Crystal  Space group  System  Method  Remark  Result
TiTaB3  Cmcm  (001) surface, 6.1 Å film  hybrid DFT (HSE06)  -  density of states within about 0.2 eV of the Fermi level 0.300 states/eV per atom
CoCuSnBi  P3m1  -  DFT (r2SCAN)  -  density of states within about 0.2 eV of the Fermi level 0.586 states/eV per atom; mean Fermi velocity 5.148 10⁵ m/s
PdCu3  I4/mmm  (100) face, slab thickness = 3.7 Å  BLYP  doubtful: the k-mesh, or the interpolation on it, may be too coarse  density of states within about 0.2 eV of the Fermi level 0.458 states/eV per atom
MoRu6  -  (001) surface slab, parent-cubic {210} orientation, thickness of about 12 Å, with replacement of the outermost ruthenium by nickel  DFT (r2SCAN)  -  density of states within about 0.2 eV of the Fermi level 1.017 states/eV per atom
molybdenum  -  (001) surface slab, approx. thickness 8 Å, Fe instead of the outermost Mo  DFT (r2SCAN)  doubtful  density of states within about 0.2 eV of the Fermi level 0.884 states/eV per atom; spin polarisation near the Fermi level -0.56 %
MgIr2Zn6  -  (11-20) surface slab, ~7 Å thick ({10-10} of the parent hexagonal lattice)  DFT-PBEsol  doubtful  density of states within about 0.2 eV of the Fermi level 0.346 states/eV per atom
Sb3Se4  R-3m  -  DFT (LDA)  -  density of states within about 0.2 eV of the Fermi level 0.452 states/eV per atom; elastic constant C11 70.84 GPa; elastic constant C12 65.20 GPa; elastic constant C13 39.18 GPa; elastic constant C33 56.36 GPa; elastic constant C44 26.72 GPa
La5PSe4  I4/mmm  (110) face, slab thickness = 9.0 Å  r²SCAN+rVV10  -  density of states within about 0.2 eV of the Fermi level 0.429 states/eV per atom
Zr2Ti3Si4  P2_1/c  (010) face, slab thickness = 10.2 Å  r²SCAN+SOC  -  density of states within about 0.2 eV of the Fermi level 0.711 states/eV per atom
CaNi2In2  C2/m  (110) face, slab thickness = 11.1 Å  hybrid DFT (HSE06)  -  density of states within about 0.2 eV of the Fermi level 0.426 states/eV per atom
MoPt3Cu2  P4/mmm  (101) face, slab thickness = 10.7 Å  hybrid DFT (HSE06)  -  density of states within about 0.2 eV of the Fermi level 0.417 states/eV per atom
CaYZn4  Immm  -  DFT (LDA)  -  density of states within about 0.2 eV of the Fermi level 0.598 states/eV per atom